DFT results

PBEsol ΔSCF on HSE06 geometries gives an O atom (bonded to 1 C at 1.45 Å and 1 Si at 1.64 Å with an angle of 124°; 3.1 Å from the defect's centre; 1.1 Å into the amorphous SiO2 from the interface) at interstitial H (charge 0; spin moment 1 μB; 0.1 Å into the 4H-SiC from the interface) in a stack of SiO2 on 4H-SiC(1-100) (remark: atoms' shifts narrowly missed their lab check; one small model of the interface; the mean of any spin-split line) a core-level O 1s binding-energy shift (relative to the mean line inside the amorphous SiO2 without the defect) of -0.46 eV.
r²SCAN+rVV10 predicts that a C atom (in C5H5; bonded to H and 2 C; one of 4 alike) of the adsorbed product of the step Si-H* + CoCp2 → Si-C5H5* + CoH(C5H5) on 2×1-reconstructed Si(100) slab with both atoms of every dimer singly H-terminated (adsorbate coverage of 0.85 per nm²) (remark: the product may have lower forms) has a bond length C-H of 1.08 Å, a shortest bond length C-C of 1.36 Å, a longest bond length C-C of 1.44 Å and a height above the adsorbate-free surface's top heavy atom of 2.4 Å.
LC-ωPBE-D3(BJ)/SMD//B3LYP-D4 predicts that the aqueous cleavage of the Si-N bond of Si(OPO(OH)2)(OH)2-NHSiH3 (a cluster model of nitride in phosphoric acid) by F⁻ with NH4⁺ (3 additional explicit water molecules, 1 M preassociated etchant, associative pathway) (remark: this method missed its lab check; the change with temperature is unreliable; a deeper minimum may come first, from which it would be higher; ωB97M-V's Si-N barriers are far below those from measured etch rates) has a log10 of the Eyring rate per bond in s⁻¹ (80 °C, 1 mol/L of preassociated etchant) of 7.0.
PBEsol on HSE06 geometries gives C on O's site next to Ca on Al's site in α-Al2O3 in R-3c (charge -1, spin 1, about C1 symmetry, nucleus: Al with 5 O at 1.86 to 2.01 Å and 1 C at 1.94 Å, 1.94 Å from the atom with the most spin) (remark: the isotropic part lacks core polarization) an isotropic ²⁷Al hyperfine coupling a of 25.8 MHz and an axial ²⁷Al hyperfine coupling b (A∥ = a + 2b) of 4.87 MHz.